DFT results

Compound & System & Method & Remark & log10 of the equilibrium fractional coverage by the intact molecule at 250 °C, ignoring reactions \\
\hline
methylated amorphous SiO2 (a model of SiOCH), with 2.8 Si-CH3 and 1.4 OH per nm² & bis(diethylamino)silane adsorbed on a full inhibitor layer of (dimethylamino)trimethylsilane (bound by SiMe3(NMe2) + H* → SiC3H9* + C2H7N; 0.7 per nm²), 1.45 nm² cell, gas at 10 Pa & transition-state theory on r²SCAN+rVV10 & not checked against measurements; one patch of a glass that a learned potential made; the slab may have a lower form; with estimated vibrations & -8.4 \\
amorphous Si$_{3}$N$_{4}$ with 4.3 NH$_{2}$ and 4.3 NH per 100 Å² of surface & Mo(CO)6 adsorbed on a full inhibitor layer of hexafluoroacetylacetone (enol) (bound by Hhfac + NH2* → C5HO2F6* + NH3; 1.7 per nm²), less one molecule per cell,, supercell area 1.16 nm², p$_{gas}$ = 10 Pa & transition-state theory on optB88-vdW//r²SCAN+rVV10 & not checked against measurements; one patch of a glass that a learned potential made; the slab has a lower form; with estimated vibrations & -4.8 \\